Computed values

compound & space group & case & theory & 50% thermal conductivity accumulation frequency [cm⁻¹] & 90% thermal conductivity accumulation frequency [cm⁻¹] \\
\hline
DyZnPO & No. 166 & T = 300 K & r2SCAN & 53 & 121 \\
La5O2NS4 & C2/m & at 600 K & r2SCAN & 46 & 117 \\